Relaxed structures from a DFT study of these cases:
- a Ge dangling bond (backed by three Ge) with added Cl near the interface of HfO2 on Ge(001)
- a Ge dangling bond (backed by three Ge) near the interface of HfO2 on Ge(001)

They can include metastable forms and reference structures, such as a clean host or a free molecule. Learned potentials proposed many of the starting structures, and made any amorphous part.

A periodic cell (ClGe88H3Hf37O86, charge +2), relaxed in r2SCAN:
215
Lattice="11.3521 0 0 0 11.3521 0 -0.0988 -0.4446 27.7928" pbc="T T T"
Ge 11.029 8.845 0.411
Ge 0.411 2.48 0.469
Ge 5.85 7.961 0.515
Ge 2.677 0.064 0.597
Ge 8.139 5.527 0.557
Ge 8.703 0.045 0.664
Ge 5.146 3.24 0.694
Ge 3.353 5.008 0.672
Ge 9.808 7.058 1.662
Ge 7.066 9.818 1.71
Ge 4.203 1.386 1.946
Ge 1.485 4.118 1.942
Ge 1.287 9.919 1.933
Ge 10.089 1.444 2.027
Ge 4.201 6.912 1.965
Ge 6.938 4.115 2.086
Ge 11.288 5.63 3.137
Ge 8.472 8.442 3.237
Ge 5.655 11.231 3.206
Ge 2.753 8.433 3.252
Ge 8.511 2.766 3.364
Ge 2.786 2.701 3.452
Ge 5.634 5.623 3.486
Ge -0.007 11.286 3.473
Ge 7.074 1.272 4.688
Ge 9.916 4.255 4.707
Ge 1.348 6.989 4.654
Ge 9.863 9.824 4.743
Ge 4.217 9.855 4.675
Ge 4.207 4.152 4.814
Ge 7.083 7.081 4.772
Ge 1.398 1.335 4.884
Ge 8.461 -0.099 6.148
Ge 5.673 2.713 6.133
Ge 2.763 5.602 6.129
Ge 11.308 8.395 6.109
Ge 11.299 2.809 6.177
Ge 8.5 5.647 6.157
Ge 5.627 8.472 6.153
Ge 2.847 11.245 6.193
Ge 7.074 4.173 7.531
Ge 4.187 7.023 7.539
Ge 1.376 9.807 7.533
Ge 4.269 1.331 7.594
Ge 9.865 1.35 7.555
Ge 1.38 4.217 7.59
Ge 9.916 7.029 7.599
Ge 7.058 9.872 7.587
Ge 11.306 -0.107 8.92
Ge 5.623 5.589 8.926
Ge 5.671 -0.08 9.021
Ge 2.825 2.782 8.959
Ge 8.479 2.789 8.984
Ge 11.317 5.608 9.019
Ge 2.766 8.41 8.979
Ge 8.509 8.479 8.994
Ge 1.381 1.317 10.289
Ge 7.058 7.023 10.311
Ge 7.086 1.369 10.412
Ge 4.216 4.211 10.408
Ge 9.933 4.161 10.425
Ge 4.205 9.825 10.353
Ge 1.337 7.045 10.457
Ge 9.933 9.887 10.459
Ge 2.786 -0.07 11.703
Ge 8.504 5.672 11.743
Ge 5.608 8.38 11.733
Ge -0.001 2.646 11.787
Ge 5.635 2.767 11.802
Ge 2.735 5.592 11.829
Ge 8.559 0.022 11.854
Ge -0.009 8.489 11.957
Ge 7.004 9.937 13.036
Ge 4.123 1.362 13.144
Ge 7.184 4.135 13.111
Ge 1.34 4.12 13.22
Ge 4.169 6.99 13.213
Ge 9.847 7.072 13.346
Ge 1.468 9.981 13.304
Ge 10.008 1.321 13.416
Ge 10.721 5.013 14.324
Ge 5.495 -0.142 14.432
Ge 5.827 5.662 14.355
Ge 8.972 3.245 14.531
Ge 8.104 8.388 14.517
Ge 3.197 8.799 14.555
Ge 2.596 2.541 14.66
O 6.679 7.258 14.75
Ge 0.26 0.092 14.908
O 4.421 9.997 15.26
H 6.299 0.574 15.535
O 1.445 1.376 15.536
O 3.544 2.813 16.096
O 5.831 5.241 16.084
O 8.602 3.097 16.246
O 2.606 8.44 16.152
O 7.997 8.786 16.244
O 3.148 5.59 16.266
O 10.968 10.682 16.335
Cl 0.102 4.817 16.435
O 8.405 5.979 16.63
Hf 6.543 7.157 16.9
O 0.173 7.664 16.963
Hf 2.051 6.865 17.327
O 4.33 0.627 17.428
O 4.858 7.957 17.36
O 2.167 10.678 17.383
O 8.203 0.575 17.519
O 5.828 3.041 17.479
Hf 7.538 4.232 17.539
Hf 4.047 4.322 17.496
Hf 4.08 9.802 17.571
Hf 2.436 1.316 17.687
O 6.151 10.324 17.784
Hf 9.72 6.91 17.921
Hf 0.505 9.562 17.893
Hf 6.229 1.117 17.963
O 2.203 3.323 18.078
Hf 8.194 9.952 18.08
O 9.907 8.891 18.311
O 6.004 5.602 18.444
O 7.708 7.734 18.531
O 0.452 1.185 18.58
Hf 9.739 1.558 18.637
O 2.153 8.345 18.728
O 2.852 5.62 18.811
O 10.488 3.507 18.911
O 0.003 6.036 18.935
O 8.003 2.768 18.997
O 8.595 5.346 19.029
O 9.724 -0.289 19.377
Hf 0.942 4.15 19.373
O 4.064 9.931 19.615
O 2.829 1.107 19.765
O 4.271 3.688 19.806
O 0.855 10.161 19.84
O 5.773 0.885 19.873
O 10.7 6.893 19.922
Hf 6.918 6.479 19.99
O 7.577 10.051 20.023
Hf 9.091 3.915 20.507
Hf 0.917 0.76 20.599
O 5.967 8.123 20.569
Hf 2.476 9.083 20.717
O 10.001 1.868 20.754
O 1.212 2.833 20.841
Hf 3.487 5.395 20.78
Hf 5.719 10.222 20.777
Hf 4.419 2.032 20.872
O 1.409 5.424 20.989
Hf 9.227 10.25 21.162
O 3.386 7.32 21.274
O 7.921 5.404 21.374
O 5.425 5.744 21.486
O 10.585 4.57 21.689
O 9.408 8.358 21.87
Hf 11.009 6.69 22.033
O 1.975 10.84 21.993
O 0.898 8.341 22.128
O 4.122 9.499 22.11
O 10.823 -0.165 22.156
O 8.14 3.058 22.189
O 8.213 0.136 22.342
O 5.402 0.295 22.318
O 5.389 3.098 22.445
Hf 5.138 7.699 22.429
O 3.227 1.723 22.474
O 3.107 4.324 22.471
Hf 1.086 3.959 22.592
O 6.74 9.23 22.735
Hf 9.589 1.756 22.81
Hf 6.751 4.504 22.796
Hf 3.594 -0.131 23.348
O 0.248 2.148 23.332
O 6.766 6.677 23.423
Hf 0.585 9.905 23.393
O 0.809 5.798 23.521
O 9.611 6.416 23.517
Hf 8.348 8.11 23.742
Hf 6.74 -0.202 23.907
Hf 3.906 3.141 23.946
O 10.268 9.109 24.345
O 2.363 9.866 24.347
O 4.572 7.463 24.353
O 9.514 3.308 24.486
O 8.959 0.864 24.583
O 1.901 3.677 24.602
O 4.908 4.721 24.672
O 4.966 10.408 24.672
O 6.491 1.662 24.803
O 7.362 4.482 24.772
O 3.064 1.359 24.904
O 0.149 -0.045 25.006
O 7.901 9.786 24.974
Hf 1.093 1.77 25.195
Hf 9.355 5.301 25.177
Hf 6.041 6.274 25.346
Hf 1.502 5.707 25.476
O 8.102 6.938 25.53
Hf 8.089 2.453 25.649
Hf 3.639 8.851 25.603
Hf 9.65 10.614 25.597
O 2.169 7.511 25.783
O 11.042 5.651 26.166
O 11.225 2.514 26.632
O 5.206 7.798 26.662
O 2.712 4.877 26.856
H 0.203 8.04 26.865
O 8.44 0.607 26.983
O 8.589 4.086 26.986
H 5.535 2.433 27.067
O 3.382 9.949 27.252
O 1.523 0.845 27.543
O 6.638 6.024 27.616
O 9.818 9.799 27.57

A periodic cell (ClGe88H3Hf37O86, charge +1, net moment 1 μB), relaxed in r2SCAN:
215
Lattice="11.3521 0 0 0 11.3521 0 -0.0988 -0.4446 27.7928" pbc="T T T"
Ge 11.069 8.771 0.44
Ge 0.315 2.448 0.476
Ge 5.821 7.955 0.518
Ge 2.63 0.064 0.608
Ge 5.09 3.229 0.638
Ge 3.271 4.989 0.634
Ge 8.111 5.523 0.554
Ge 8.752 11.296 0.707
Ge 9.799 7.022 1.667
Ge 7.052 9.783 1.714
Ge 4.181 1.38 1.926
Ge 1.435 4.082 1.934
Ge 4.162 6.883 1.936
Ge 6.895 4.082 2.044
Ge 1.28 9.895 1.959
Ge 10.067 1.396 2.076
Ge 11.267 5.599 3.138
Ge 8.461 8.41 3.234
Ge 5.64 11.222 3.184
Ge 8.467 2.742 3.348
Ge 2.748 8.407 3.251
Ge 2.755 2.673 3.436
Ge 5.603 5.593 3.454
Ge -0.01 11.252 3.505
Ge 1.335 6.963 4.641
Ge 7.051 1.25 4.677
Ge 9.89 4.223 4.686
Ge 7.064 7.042 4.745
Ge 4.217 9.833 4.655
Ge 9.845 9.792 4.743
Ge 4.181 4.128 4.788
Ge 1.399 1.31 4.889
Ge 5.652 2.696 6.115
Ge 2.751 5.58 6.118
Ge 8.489 5.621 6.141
Ge 5.625 8.449 6.133
Ge 11.297 8.364 6.101
Ge 8.446 11.233 6.137
Ge 11.283 2.787 6.16
Ge 2.854 11.218 6.186
Ge 9.863 1.323 7.533
Ge 7.065 4.151 7.501
Ge 4.189 7.001 7.512
Ge 1.378 9.774 7.503
Ge 4.269 1.31 7.581
Ge 1.359 4.197 7.567
Ge 9.906 7.001 7.585
Ge 7.054 9.844 7.567
Ge 2.806 2.759 8.934
Ge 5.635 5.579 8.91
Ge 11.304 11.204 8.895
Ge 5.679 -0.099 9.012
Ge 8.482 2.776 8.957
Ge 11.317 5.595 9.02
Ge 2.771 8.389 8.96
Ge 8.505 8.457 8.987
Ge 1.382 1.267 10.248
Ge 4.205 4.201 10.347
Ge 7.069 7.005 10.31
Ge 4.219 9.794 10.325
Ge 7.118 1.345 10.38
Ge 9.92 4.149 10.401
Ge 1.35 7.038 10.442
Ge 9.947 9.847 10.444
Ge 2.791 -0.109 11.691
Ge -0.001 2.615 11.735
Ge 5.615 2.743 11.718
Ge 5.612 8.367 11.747
Ge 8.594 -0.003 11.846
Ge 2.758 5.587 11.811
Ge 8.531 5.679 11.772
Ge 0.004 8.461 11.979
Ge 7.115 4.129 13.009
Ge 7.027 9.927 13.015
Ge 4.142 1.347 13.065
Ge 1.349 4.085 13.122
Ge 4.162 6.997 13.23
Ge 1.477 9.969 13.308
Ge 10.046 1.308 13.396
Ge 9.914 7.041 13.427
Ge 10.693 4.853 14.28
Ge 5.852 5.678 14.34
Ge 5.526 -0.113 14.391
Ge 8.849 3.196 14.416
Ge 8.168 8.418 14.526
Ge 2.689 2.592 14.592
Ge 3.195 8.798 14.619
O 6.796 7.223 14.698
Ge 0.39 0.171 14.952
O 4.434 10.043 15.203
H 6.319 0.6 15.491
O 1.69 1.343 15.514
O 3.89 3.167 15.664
O 8.419 3.078 16.097
Cl 0.091 3.882 16.1
O 5.899 5.27 16.053
O 3.103 5.681 16.195
O 2.668 8.476 16.22
O 8.008 8.868 16.221
O 11.06 10.797 16.368
O 8.54 5.987 16.687
Hf 6.693 7.174 16.885
O 0.194 7.785 16.873
O 5.019 8.047 17.244
Hf 4.13 4.414 17.338
O 4.395 0.715 17.428
Hf 1.981 6.82 17.386
O 2.252 10.652 17.423
O 8.284 0.563 17.548
O 5.836 3.073 17.506
Hf 7.547 4.245 17.508
Hf 4.214 9.852 17.517
O 6.215 10.409 17.803
O 2.429 3.251 17.901
Hf 0.542 9.57 17.897
Hf 2.501 1.216 17.956
Hf 6.322 1.182 18.038
O 0.397 5.721 18.134
Hf 9.964 6.813 18.124
Hf 8.264 9.927 18.148
O 6.015 5.649 18.387
O 9.981 8.857 18.385
O 7.709 7.795 18.556
O 0.496 1.296 18.659
Hf 9.766 1.565 18.698
O 3.027 5.593 18.762
O 2.027 8.276 18.822
O 8.018 2.73 18.963
O 10.489 3.551 18.965
O 8.487 5.284 19.01
Hf 1.043 4.107 19.161
O 9.755 -0.295 19.434
O 4.074 9.889 19.558
O 0.922 10.275 19.831
O 5.78 0.907 19.925
O 2.886 1.07 19.92
O 4.314 3.672 19.967
Hf 6.921 6.514 19.962
O 10.257 6.714 20.1
O 7.558 10.123 20.064
Hf 9.126 4.016 20.504
O 5.974 8.164 20.595
Hf 2.441 9.105 20.702
Hf 0.857 0.806 20.751
O 10.006 1.857 20.801
O 1.216 2.836 20.814
O 1.372 5.347 20.815
Hf 3.466 5.395 20.763
Hf 5.672 10.252 20.768
Hf 4.463 2.049 21.013
O 3.359 7.329 21.28
Hf 9.161 10.359 21.255
O 7.94 5.501 21.373
O 5.421 5.769 21.472
O 10.516 4.521 21.859
Hf 10.861 6.739 21.945
O 0.841 8.351 22.029
O 9.366 8.533 22.012
O 8.075 3.113 22.103
O 4.099 9.546 22.088
O 1.938 10.865 22.058
O 10.811 -0.18 22.21
O 5.346 0.34 22.363
Hf 5.088 7.722 22.406
O 8.182 0.258 22.475
O 3.174 1.777 22.548
Hf 1.037 3.991 22.521
O 3.072 4.432 22.534
O 5.356 3.144 22.643
Hf 9.531 1.866 22.835
Hf 6.765 4.566 22.754
O 6.701 9.295 22.78
O 0.233 2.128 23.279
Hf 3.534 -0.096 23.383
O 6.703 6.749 23.419
Hf 0.568 9.835 23.381
O 0.797 5.858 23.456
O 9.51 6.465 23.499
Hf 8.288 8.165 23.78
Hf 6.659 -0.221 23.948
Hf 3.788 3.251 24.02
O 4.516 7.487 24.346
O 2.371 9.777 24.296
O 10.311 9.044 24.443
O 9.437 3.379 24.457
O 1.761 3.7 24.601
O 9.351 0.921 24.682
O 7.257 4.635 24.715
O 4.903 10.456 24.727
O 6.774 1.575 24.946
O 0.294 -0.146 25.047
O 2.966 1.394 24.955
O 4.715 4.752 24.964
O 7.954 9.89 24.985
Hf 9.244 5.369 25.139
Hf 0.992 1.768 25.151
Hf 5.971 6.289 25.332
Hf 1.396 5.723 25.407
O 8.045 7.014 25.569
Hf 3.578 8.826 25.612
Hf 9.766 10.568 25.631
Hf 8.354 2.314 25.802
O 2.125 7.494 25.839
O 10.948 5.683 26.121
O 11.011 2.374 26.639
O 5.177 7.822 26.68
O 2.468 4.823 26.892
H 0.295 7.977 26.917
H 5.48 2.379 27.031
O 8.555 4.103 26.978
O 8.537 0.534 27.056
O 3.313 9.955 27.255
O 1.461 0.852 27.598
O 6.617 6.032 27.645
O 9.867 9.722 27.62

A periodic cell (ClGe88H3Hf37O86), relaxed in r2SCAN:
215
Lattice="11.3521 0 0 0 11.3521 0 -0.0988 -0.4446 27.7928" pbc="T T T"
Ge 11.054 8.844 0.4
Ge 0.406 2.487 0.48
Ge 8.178 5.537 0.533
Ge 5.878 7.969 0.497
Ge 8.726 0.043 0.642
Ge 2.708 0.066 0.591
Ge 5.146 3.244 0.676
Ge 3.357 5.02 0.694
Ge 9.83 7.064 1.655
Ge 7.077 9.827 1.697
Ge 4.218 1.393 1.948
Ge 1.485 4.119 1.949
Ge 1.3 9.924 1.923
Ge 10.093 1.435 2.03
Ge 4.225 6.924 1.957
Ge 6.953 4.122 2.052
Ge 11.291 5.631 3.138
Ge 2.761 8.434 3.243
Ge 8.479 8.444 3.224
Ge 5.665 11.232 3.203
Ge 8.508 2.763 3.349
Ge 2.783 2.696 3.45
Ge 5.645 5.621 3.47
Ge -0.001 11.279 3.47
Ge 1.352 6.988 4.648
Ge 7.078 1.272 4.684
Ge 9.91 4.25 4.696
Ge 9.86 9.822 4.736
Ge 4.217 9.854 4.668
Ge 4.205 4.156 4.8
Ge 7.083 7.081 4.758
Ge 1.394 1.332 4.882
Ge 5.662 2.712 6.118
Ge 2.759 5.597 6.131
Ge 8.487 5.638 6.142
Ge 11.295 8.383 6.097
Ge 5.621 8.466 6.146
Ge 8.456 11.247 6.149
Ge 11.288 2.804 6.171
Ge 2.84 11.239 6.186
Ge 7.057 4.169 7.519
Ge 4.181 7.021 7.542
Ge 1.356 9.8 7.511
Ge 4.256 1.337 7.58
Ge 9.852 1.351 7.557
Ge 1.359 4.215 7.588
Ge 9.885 7.024 7.582
Ge 7.038 9.868 7.587
Ge 11.285 -0.128 8.905
Ge 5.62 5.58 8.934
Ge 5.654 -0.064 9.012
Ge 2.804 2.771 8.955
Ge 8.448 2.786 8.981
Ge 11.265 5.599 9.003
Ge 2.742 8.41 8.963
Ge 8.48 8.464 8.993
Ge 1.363 1.289 10.271
Ge 7.054 6.997 10.345
Ge 4.184 9.835 10.327
Ge 7.097 1.337 10.428
Ge 9.905 4.142 10.43
Ge 4.214 4.186 10.406
Ge 1.292 7.037 10.413
Ge 9.89 9.883 10.446
Ge 2.753 -0.088 11.707
Ge 11.235 2.534 11.748
Ge 5.564 8.393 11.708
Ge 5.629 2.728 11.819
Ge 2.683 5.581 11.764
Ge 8.499 5.648 11.81
Ge 8.602 0.052 11.895
Ge -0.03 8.506 11.92
Ge 6.961 9.958 12.996
Ge 1.272 4.044 13.066
Ge 3.974 7.119 13.131
Ge 4.082 1.358 13.154
Ge 7.029 4.213 13.174
Ge 1.32 10.07 13.303
Ge 9.873 7.117 13.377
Ge 9.705 1.637 13.519
Ge 10.741 4.994 14.27
Ge 5.563 5.764 14.253
Ge 5.413 -0.196 14.43
Ge 8.046 8.395 14.478
Ge 2.532 2.563 14.632
Ge 3.004 8.858 14.582
O 6.622 7.242 14.692
Ge 0.053 0.266 14.822
Ge 8.605 4.114 15.053
O 4.34 9.941 15.243
H 6.254 0.459 15.548
O 1.454 1.328 15.477
O 5.414 5.323 15.958
O 3.458 2.86 16.082
Cl 0.158 4.215 16.177
O 2.493 8.452 16.189
O 7.972 8.743 16.221
O 8.099 5.465 16.264
O 10.841 10.823 16.269
O 8.589 2.942 16.403
O 2.802 5.642 16.36
Hf 6.491 7.047 16.805
O 11.265 8.002 17.217
O 4.228 0.449 17.282
O 4.889 7.96 17.269
O 8.013 0.54 17.547
O 5.704 2.958 17.53
Hf 3.934 4.47 17.457
Hf 1.828 6.95 17.499
O 2.022 10.684 17.475
Hf 2.399 1.344 17.636
Hf 3.891 9.696 17.622
Hf 7.412 4.023 17.695
Hf 6.07 0.985 17.888
Hf 0.242 9.866 17.989
O 2.245 3.345 18.134
Hf 8.104 9.849 18.093
O 6.096 10.211 18.056
O 5.901 5.546 18.342
O 0.318 5.893 18.372
O 7.692 7.662 18.415
O 0.483 1.229 18.525
Hf 9.734 1.583 18.526
Hf 9.911 6.896 18.555
O 9.861 10.897 18.716
O 2.196 8.467 18.805
O 8.435 5.346 18.886
O 2.908 5.717 18.894
O 10.502 3.503 19.03
O 8.085 2.768 19.152
Hf 0.961 4.229 19.347
O 9.896 8.693 19.293
O 4.045 9.988 19.632
O 2.878 1.14 19.707
O 5.754 0.93 19.821
O 4.262 3.765 19.919
Hf 6.79 6.459 19.904
O 0.657 10.244 20.015
O 7.767 10.193 20.071
O 10.156 6.151 20.431
Hf 9.127 4.104 20.524
O 6.005 8.17 20.484
O 10.12 1.305 20.569
Hf 1.03 0.851 20.655
Hf 5.81 10.267 20.667
Hf 2.511 9.147 20.771
Hf 4.436 2.07 20.873
O 1.305 2.869 20.865
Hf 3.432 5.439 20.871
Hf 9.638 10.31 20.879
O 1.271 5.445 21.053
O 7.802 5.436 21.295
O 3.379 7.381 21.331
O 5.385 5.807 21.468
O 10.501 3.842 21.949
O 9.582 8.589 21.997
O 2.064 10.876 21.993
O 8.11 3.045 22.085
Hf 11.067 6.79 22.073
O 0.964 8.375 22.145
O 4.211 9.555 22.077
O 5.472 0.346 22.237
O 10.924 -0.157 22.332
O 8.377 0.13 22.306
Hf 5.204 7.764 22.41
O 3.254 1.766 22.481
O 5.374 3.146 22.483
O 3.076 4.413 22.576
Hf 9.701 1.805 22.715
Hf 1.061 3.874 22.668
O 6.775 9.239 22.69
Hf 6.788 4.49 22.777
Hf 3.693 -0.097 23.334
O 0.387 2.024 23.413
O 9.576 6.429 23.413
O 6.813 6.706 23.383
Hf 0.624 9.912 23.472
O 0.693 5.716 23.569
Hf 6.889 -0.145 23.738
Hf 8.406 8.199 23.666
Hf 3.913 3.201 23.98
O 4.636 7.496 24.324
O 2.462 9.911 24.326
O 9.602 3.394 24.463
O 10.38 9.059 24.477
O 9.208 0.949 24.568
O 5.053 10.433 24.625
O 6.684 1.666 24.729
O 1.91 3.681 24.691
O 7.425 4.528 24.733
O 4.943 4.735 24.759
O 3.156 1.394 24.928
O 7.99 9.867 24.89
O 0.282 -0.111 25.141
Hf 9.409 5.366 25.118
Hf 1.176 1.729 25.265
Hf 6.115 6.313 25.306
Hf 1.503 5.734 25.485
O 8.151 6.987 25.5
Hf 8.245 2.467 25.613
Hf 3.721 8.894 25.558
Hf 9.724 10.639 25.594
O 2.225 7.537 25.691
O 11.05 5.73 26.201
O 11.197 2.48 26.645
O 5.258 7.823 26.645
O 2.675 4.948 26.912
H 0.256 8.056 26.864
O 8.499 0.608 26.965
H 5.51 2.421 27.048
O 8.638 4.119 26.965
O 3.411 9.961 27.238
O 1.579 0.895 27.568
O 6.684 6.049 27.611
O 9.84 9.79 27.579

A periodic cell (ClGe88H3Hf37O86, charge +2), relaxed in HSE06:
215
Lattice="11.3521 0 0 0 11.3521 0 -0.0988 -0.4446 27.7928" pbc="T T T"
Ge 11.036 8.831 0.434
Ge 0.41 2.464 0.481
Ge 5.853 7.96 0.517
Ge 2.678 0.056 0.605
Ge 8.139 5.532 0.564
Ge 8.722 0.019 0.671
Ge 5.133 3.241 0.702
Ge 3.343 5.011 0.676
Ge 9.807 7.052 1.68
Ge 7.07 9.811 1.718
Ge 1.481 4.11 1.947
Ge 1.293 9.914 1.948
Ge 4.202 1.38 1.952
Ge 10.094 1.429 2.041
Ge 4.207 6.907 1.97
Ge 6.937 4.111 2.086
Ge 11.288 5.623 3.143
Ge 8.472 8.437 3.248
Ge 5.661 11.23 3.209
Ge 2.76 8.427 3.258
Ge 8.512 2.761 3.363
Ge 2.785 2.695 3.456
Ge 5.637 5.617 3.49
Ge 0 11.279 3.488
Ge 7.078 1.269 4.688
Ge 9.917 4.249 4.708
Ge 1.352 6.984 4.654
Ge 9.866 9.818 4.749
Ge 4.222 9.851 4.676
Ge 4.209 4.146 4.814
Ge 7.084 7.075 4.779
Ge 1.402 1.332 4.894
Ge 5.677 2.708 6.132
Ge 2.766 5.599 6.127
Ge 11.313 8.389 6.11
Ge 8.466 11.252 6.148
Ge 11.299 2.808 6.179
Ge 8.503 5.641 6.16
Ge 5.629 8.47 6.156
Ge 2.854 11.241 6.196
Ge 7.077 4.169 7.53
Ge 4.188 7.021 7.537
Ge 1.38 9.802 7.532
Ge 4.275 1.328 7.595
Ge 9.868 1.349 7.557
Ge 1.383 4.216 7.586
Ge 9.921 7.024 7.6
Ge 7.063 9.87 7.584
Ge 11.31 -0.11 8.915
Ge 5.626 5.587 8.921
Ge 5.678 -0.082 9.018
Ge 2.828 2.782 8.952
Ge 8.483 2.789 8.985
Ge -0.029 5.605 9.018
Ge 2.768 8.406 8.979
Ge 8.514 8.479 8.988
Ge 1.384 1.318 10.279
Ge 7.063 7.022 10.3
Ge 4.213 9.824 10.347
Ge 7.091 1.366 10.41
Ge 4.216 4.211 10.4
Ge 9.938 4.161 10.425
Ge 1.34 7.041 10.457
Ge 9.938 9.884 10.454
Ge 2.795 -0.064 11.687
Ge 8.512 5.68 11.733
Ge 5.614 8.375 11.725
Ge 8.566 0.02 11.848
Ge 0.002 2.644 11.782
Ge 5.634 2.767 11.789
Ge 2.741 5.591 11.829
Ge -0.007 8.486 11.951
Ge 7.01 9.933 13.024
Ge 4.129 1.364 13.137
Ge 7.185 4.14 13.084
Ge 1.343 4.115 13.216
Ge 4.179 6.99 13.209
Ge 9.847 7.074 13.344
Ge 1.477 9.983 13.277
Ge 10.01 1.32 13.408
Ge 10.717 5.005 14.311
Ge 5.499 -0.148 14.42
Ge 5.843 5.664 14.351
Ge 8.959 3.247 14.506
Ge 8.101 8.39 14.519
Ge 3.204 8.809 14.536
Ge 2.591 2.531 14.654
O 6.687 7.256 14.741
Ge 0.271 0.083 14.882
O 4.421 10.001 15.241
H 6.311 0.562 15.519
O 1.442 1.365 15.509
O 3.51 2.798 16.107
O 5.85 5.244 16.072
O 2.595 8.444 16.118
O 8.553 3.115 16.206
O 7.972 8.798 16.237
O 3.16 5.574 16.264
O 10.999 10.651 16.297
Cl 0.08 4.819 16.416
O 8.402 5.995 16.635
Hf 6.543 7.164 16.893
O 0.205 7.635 16.992
Hf 2.095 6.878 17.313
O 4.852 7.97 17.335
O 4.328 0.634 17.435
O 2.175 10.682 17.373
O 8.203 0.572 17.541
O 5.812 3.046 17.483
Hf 7.522 4.241 17.525
Hf 4.029 4.304 17.505
Hf 4.086 9.816 17.572
Hf 2.427 1.318 17.677
O 6.15 10.339 17.795
Hf 9.719 6.907 17.925
Hf 0.519 9.551 17.872
Hf 6.227 1.123 17.974
O 2.189 3.322 18.087
Hf 8.19 9.947 18.096
O 9.911 8.894 18.255
O 6.001 5.617 18.433
O 7.706 7.744 18.533
O 0.44 1.181 18.577
Hf 9.727 1.55 18.668
O 2.185 8.357 18.71
O 2.849 5.623 18.808
O 10.467 3.498 18.912
O 7.987 2.774 18.984
O 8.573 5.349 19.026
O -0.042 6.018 18.968
O 9.724 -0.309 19.393
Hf 0.919 4.143 19.378
O 4.069 9.935 19.615
O 2.822 1.114 19.758
O 4.259 3.693 19.809
O 0.873 10.155 19.82
O 5.764 0.892 19.881
O 10.683 6.882 19.922
Hf 6.908 6.482 19.986
O 7.575 10.068 20.041
Hf 9.066 3.918 20.504
Hf 0.932 0.745 20.585
O 5.972 8.128 20.583
Hf 2.482 9.082 20.707
O 9.951 1.87 20.758
O 1.177 2.822 20.845
Hf 3.476 5.399 20.776
Hf 5.713 10.226 20.782
Hf 4.412 2.039 20.876
O 1.403 5.413 20.983
Hf 9.215 10.276 21.191
O 3.382 7.321 21.281
O 7.896 5.403 21.369
O 5.413 5.75 21.485
O 10.571 4.58 21.678
O 9.409 8.387 21.884
Hf 10.998 6.698 22.036
O 1.979 10.831 21.984
O 10.834 -0.156 22.148
O 0.893 8.341 22.114
O 4.127 9.501 22.103
O 8.13 3.079 22.199
O 5.395 0.295 22.327
O 8.22 0.157 22.395
O 5.378 3.096 22.448
Hf 5.133 7.7 22.43
O 3.22 1.719 22.468
O 3.086 4.317 22.457
Hf 1.066 3.964 22.587
O 6.742 9.24 22.747
Hf 9.579 1.781 22.82
Hf 6.735 4.512 22.809
Hf 3.587 -0.133 23.346
O 0.235 2.162 23.346
O 6.763 6.689 23.417
Hf 0.589 9.903 23.383
O 0.794 5.798 23.517
O 9.603 6.437 23.518
Hf 8.348 8.126 23.747
Hf 6.72 -0.216 23.921
Hf 3.883 3.156 23.93
O 10.278 9.117 24.345
O 2.372 9.849 24.328
O 4.582 7.474 24.359
O 9.508 3.343 24.487
O 9.079 0.898 24.625
O 1.891 3.687 24.599
O 4.917 4.726 24.631
O 4.952 10.417 24.679
O 6.574 1.636 24.835
O 7.359 4.516 24.782
O 3.054 1.372 24.89
O 0.196 -0.067 25.012
O 7.925 9.816 24.973
Hf 1.083 1.771 25.191
Hf 9.34 5.319 25.177
Hf 6.046 6.28 25.341
Hf 1.49 5.708 25.477
O 8.09 6.964 25.524
Hf 3.631 8.844 25.608
Hf 9.684 10.613 25.607
Hf 8.152 2.433 25.684
O 2.164 7.508 25.777
O 11.032 5.659 26.16
O 11.211 2.476 26.645
O 5.2 7.792 26.672
O 2.697 4.887 26.865
H 0.221 8.01 26.898
O 8.465 0.587 27.002
O 8.597 4.101 26.994
H 5.511 2.425 27.075
O 3.367 9.947 27.251
O 1.525 0.84 27.573
O 6.655 6.041 27.627
O 9.834 9.78 27.583
